NaLiClBr in #160
functional: PET-MAD-S 1.6 (machine-learned potential)
remark: without LO-TO splitting
highest zone-center phonon: 311 cm⁻¹

CaGeCS in #25
functional: DFT-PBEsol
remark: without LO-TO splitting
highest zone-center phonon: 667 cm⁻¹